First-principles data

The (211) surface of Nb4V2Si5 (space group Ibam) was studied in r²SCAN, where its workfunction equals 4.04 eV.